First-principles data

Task: estimate the r²SCAN result for YbIn2O4 in C2/m, monoclinic.
Answer: avg. NN distance at the In site (5 neighbors) 2.145 Å

Task: estimate the HSE06 result for In2ScAlO6 in C2/m, monoclinic.
Answer: avg. NN distance at the In site (5 neighbors) 2.173 Å

Q: What does r²SCAN give for Fe3In4 in C2/m?
A: The avg. NN distance at the In site (5 neighbors) is 2.751 Å.